Calculated properties

formula & space group & functional & closest interatomic contact involving antimony [Å] \\
\hline
β-SbO2 & C2/c & GGA-PBEsol & 1.992 \\